DFT results

PBEsol ΔSCF on r2SCAN+rVV10 geometries predicts that a Cl atom (in BCl2; bonded to B) of the adsorbed product of the step BCl3 → BCl2* + Cl* on bare Ta(110) surface (adsorption density 0.81 nm⁻²) (remark: its lab check passed, but had no case like this; the product may have lower forms) has an EB(Cl 2p3/2) (EF = 0, calibrated to one experimental line) of 199.11 eV. optB88-vdW//rev-vdW-DF2 gives HCOOH* → HCOO* + H* on Ir(211) at a MeCp precoverage of 1.6 nm⁻² (cell cross-section 1.82 nm^2) (remark: the same calculation in rev-vdW-DF2 missed its lab check on clean surfaces' barriers; the clean surface's cell may differ in width) a TS energy shift, covered minus clean surface, gas-referenced of -0.05 eV. rev-vdW-DF2 predicts that the elementary step HCOOH* → HCO* + OH* over Mo(321) in the presence of 1.2 preadsorbed C6H6 species per nm² (cell cross-section 1.67 nm^2) has a C–O distance in the transition state, breaking bond of 1.90 Å, a modulus of the imaginary harmonic frequency of the transition structure on a rigid slab of 353 cm⁻¹, a net charge on the adsorbate at the saddle point (Bader partitioning) of -1.20 e and a zero-point energy contribution to the forward activation barrier of -0.06 eV. r2SCAN ΔSCF on r2SCAN+rVV10 geometries predicts that a C atom (in C6H18ClInSbSi2; bonded to 3 H and Si; one of 6 alike) of the adsorbed product of the step O-InCl2* + Sb(SiMe3)3 → O-InCl(Sb(SiMe3)2)* + SiMe3Cl (earlier: InCl3 monomer binds at O-H and loses Cl as HCl) on hydroxylated α-cristobalite SiO2(101) (single silanols, 4.9 OH/nm²) (adsorption density 0.61 nm⁻²) (remark: its lab check passed, but had no case like this; the product may have lower forms; less sure, as electrons probably drifted into a level that the hole pulls down) has a C 1s binding energy (referenced to the vacuum level of the adsorbate-free surface, calibrated to one measured line) of 289.74 eV. PBEsol on rescaled r2SCAN geometries gives Br trapped at a vacancy of N in cubic tungsten mononitride (WN) in Pm-3m, cubic (Br neighboring 4 W and 8 N, vacancy creation included, reference states: Br2(g) for added Br, elemental nitrogen for removed N) (remark: not checked against measurements; the small cell strains the trapped impurity, raising its energy) a solution energy without ZPE correction of 5.24 eV and a zero-point-corrected dissolution energy (zero-point term from r²SCAN) of 5.28 eV. HSE06 gives defect complex of an oxygen vacancy and an added sulfur atom near the a-HfO2/a-InGaZnO4 heterointerface (at a depth of 0.0 Å in amorphous HfO2 from interface 1) (remark: one site in one model; includes a wider rearrangement of the stack; not checked against measurements) a binding energy of S relative to a free S atom (positive if bound), charge state +1 before and after binding of 4.04 eV and a binding energy of S relative to a free S atom (positive if bound), charge state 0 before and after binding of 4.78 eV. HSE06 gives Si-site B adjacent to O-site F in orthorhombic disilicon dinitride oxide (Si2N2O) in Cmc21, orthorhombic (charge -1, spin 1/2, about C1 symmetry, nucleus: Si with 1 O at 1.63 Å and 3 N at 1.69 to 1.75 Å, 3.26 Å from the atom with the most spin) (remark: this charge is never the stable one; the isotropic part lacks core polarization) a Fermi-contact hyperfine coupling a for silicon-29 of -58.3 MHz and a ²⁹Si anisotropic hyperfine parameter b (with A∥ = a + 2b) of -3.83 MHz. r2SCAN ΔSCF predicts that a Si atom (bonded to 3 O at 1.63 to 1.65 Å and 1 Si at 2.41 Å; 1.5 Å from the defect's centre; 3.0 Å into the amorphous SiO2 from the electrode's outer plane) at an O vacancy (3.9 Å into the amorphous SiO2 from the electrode's outer plane) in a stack of amorphous SiO2 film with TaN(001) top and bottom electrodes and 4.0 × 10¹⁴ cm⁻² of extra oxygen (remark: atoms' shifts narrowly missed their lab check; one small model of the interface; the frozen core made Si's shifts 12% too large in test molecules) has a Si 2p core-level shift relative to the same atom in the defect-free structure of -0.41 eV. r2SCAN+rVV10 predicts that a C atom (bonded to O and Mo, and to Pt of the surface; one of 3 alike) of intact adsorbed Mo(CO)6 on bare Pt(111) surface (adsorption density 0.94 nm⁻²) (remark: at best metastable, as a reacted form is lower) has a bond length d(C-O) of 1.17 Å, a bond length d(C-Mo) of 2.30 Å, a length of the C-Pt bond to the substrate of 1.94 Å and a vertical distance above the highest heavy atom of the adsorbate-free surface of 2.1 Å. r²SCAN gives a Zn atom (bonded to 4 O at 1.91 to 2.08 Å) (the lower in coupling of 2 such) in a-GaZnO (Ga:Zn = 1:1) (defect-free quenched configuration #8) (remark: such values missed their lab check; a learned potential made the glass) a ⁶⁷Zn quadrupole coupling C_Q (eQV_zz/h) of -21.0 MHz and a quadrupolar asymmetry of 0.78. PBEsol ΔSCF on r2SCAN+rVV10 geometries predicts that a surface Hf atom (bonded to 6 O, and to I of the adsorbate; 1.3 Å below the adsorbate-free surface's top heavy atom; one of 4 alike) beside reacted SiI4 (split into I3Si (on Hf and O) and I (on Hf)) on bare monoclinic-phase HfO2 (-111) substrate (adsorption density 0.76 nm⁻²) (remark: its lab check passed, but had no case like this; other products may be lower; less sure for a transition metal in a compound) has a ΔBE(Hf 4f7/2) vs. the substrate peak of -0.08 eV. DD-PBE0 gives a-In-Ga-Zn-O (In:Ga:Zn = 3:2:1) containing an O_i defect (site where the defect resides as a peroxide in charge state 0, first O coordinated by In (2.11, 2.34, 2.56 Å), second O by In (2.17, 2.26, 2.31 Å)) (remark: a learned potential made the glass; not checked against measurements, and a related check on crystals missed; a single hole may be bound too weakly; one site in one model; a lower form exists; includes a lasting rearrangement of the glass) an effective Hubbard correlation energy U of the defect of -0.49 eV.